Simulation summary

r2SCAN+rVV10 gives the reaction Si-N + HCl → Si-Cl + H-N of one molecule with one Si-N bond in amorphous SiOCN with 11 at.% H (Si40O40N18C10H14 model) (one representative scissile bond of 1.72 Å making angles of 122° and 127° at N, first shells: 2 O and 2 N around the attacked Si, 3 Si around the leaving N) (remark: the glass is a bond-switching model; the attacked bond doesn't fully break) a transition-state ΔZPE with respect to the free molecule and the bare glass of 0.01 eV and a ZPVE contribution to the reaction energy ΔE_r (w.r.t. the gas-phase reactant and guest-free glass) of 0.16 eV.
r2SCAN+rVV10 gives the reaction Si-O + H2O → Si-OH + H-O of one molecule with one Si-O bond in amorphous Zn2SiO4 (at one 1.62 Å bond picked as typical, with the attacked Si bonded to 4 O, and the leaving O to 1 Si and 2 Zn at angles of 120° and 141° to the bond) (remark: a learned potential made the glass; other bonds change too; the highest of 2 saddles; rough, as the saddle's unstable mode wasn't resolved; the attacked bond doesn't fully break) a transition-state ΔZPE with respect to the free molecule and the bare glass of 0.04 eV.
r2SCAN+rVV10 predicts that the reaction Si-N + H2 → Si-H + H-N of one molecule with one Si-N bond in amorphous Si44N62H26 (a model of SiN:H at 20 at.% H concentration) (for one representative 1.71 Å Si–N bond, attacked Si coordinated by 4 N, leaving N by 3 Si, at 111° and 131° to the breaking bond) (remark: the glass is a bond-switching model; other bonds change too; the highest of 2 saddles; the attacked bond doesn't fully break) has a transition-state ΔZPE with respect to the free molecule and the bare glass of 0.17 eV.
r2SCAN+rVV10 gives the reaction Si-O + H2S → Si-SH + H-O of one molecule with one Si-O bond in methylated silica glass (SiCOH) with three Si atoms for every two methyl groups (simulation cell Si27C18O45H54) (attack at Si bearing 3 O and 1 C, leaving O attached to 2 Si with a bond angle of 134°, at one 1.64 Å bond selected for a low-energy product) (remark: the glass is a bond-switching model; rough, as the saddle's unstable mode wasn't resolved; includes a lasting rearrangement of the glass) a transition-state ΔZPE with respect to the free molecule and the bare glass of 0.04 eV.
r2SCAN+rVV10 predicts that the reaction OH* + BuPO3H2 → O2P(OH)Bu* + H2O (BuPO3H2 = butylphosphonic acid) on Cu2O(100) surface bearing 5.6 bridging OH groups per nm², representing the native oxide of copper (1.43 nm² supercell) has a zero-point energy correction to the transition-state energy relative to the separated reactants of -0.04 eV.
r2SCAN+rVV10 predicts that the reaction O-Hf(NEtMe)3* + O3 → O-Hf(NEtMe)2(NMeCHMe-OOOH)* (oxidant's insertion; following O-H* + Hf(NEtMe)4 → O-Hf(NEtMe)3* + HNEtMe; the grafted Hf is bonded to one O and one OH of the surface) on low-cristobalite SiO2(101) with 4.9 single silanol groups per square nanometre (1.63 nm² surface cell) has a zero-point energy correction to the transition-state energy relative to the separated reactants of -0.07 eV and a ΔZPE of reaction (separated reactants → product) of 0.11 eV.
r2SCAN+rVV10 gives the etch step SF4(g) → F (on 2 Sr) + F (on 3 Sr and 1 Ti) + SF2 (on 2 O and 2 Sr) (SF4 breaking its S-F bond) on tetragonal SrTiO3(001) (clean, SrO-terminated) (1.21 nm² surface cell) (remark: the saddle covers only a later part of the step) a zero-point energy correction to the transition-state energy, relative to the separated reactants of -0.01 eV.
r2SCAN+rVV10 gives the reaction Al-O + H2O → Al-OH + H-O of one molecule with one Al-O bond in amorphous Al2SiO5 network (breaking one 1.7 Å bond picked so that both TS and product lie low in energy, where the target Al has 4 bonds to O and the outgoing O has 2 to Al meeting at 126°) (remark: a learned potential made the glass; other bonds change too; the attacked bond doesn't fully break) a transition-state ΔZPE with respect to the free molecule and the bare glass of 0.01 eV and a ZPVE contribution to the reaction energy ΔE_r (w.r.t. the gas-phase reactant and guest-free glass) of 0.14 eV.
r2SCAN+rVV10 gives the reaction Zr-O + H2O → Zr-OH + H-O of one molecule with one Zr-O bond in amorphous Zr2Al2O7 (at one 2.28 Å bond picked as typical, with the attacked Zr bonded to 8 O, and the leaving O to 2 Al and 2 Zr at angles of 99°, 102° and 135° to the bond) (remark: a learned potential made the glass; other bonds change too; the highest of 2 saddles; rough, as the saddle's unstable mode wasn't resolved; the attacked bond doesn't fully break; a higher saddle may lie on the way) a transition-state ΔZPE with respect to the free molecule and the bare glass of 0.09 eV.
r2SCAN+rVV10 predicts that the reaction Si-C + HF → Si-F + H-C of one molecule with one Si-C bond in hydrogenated amorphous silicon carbide (SiC:H) with 42% H (modelled as Si40C44H60) (at one 1.95 Å bond picked as typical, with the attacked Si bonded to 1 H and 3 C, and the leaving C to 4 Si at angles of 108°, 109° and 110° to the bond) (remark: the glass is a bond-switching model; the highest of 2 saddles; a higher saddle may lie on the way) has a transition-state ΔZPE with respect to the free molecule and the bare glass of -0.01 eV.